With r2SCAN+rVV10, we obtain for a single W adatom on Ta(110) with Pd in a quarter of its top layer (remark: the added element's arrangement is assumed) a d_TS(ad–Ta), shortest, lowest-barrier hop of 2.39 Å, an adatom z coordinate at the saddle point of the easiest hop, with the clean surface's topmost atom at z = 0 of 1.84 Å, a q_Bader(TS), lowest-barrier hop of -0.46 e and a magnitude of the adatom's Hirshfeld magnetic moment (spin only) at the easiest hop's transition state of 0.74 Bohr magnetons.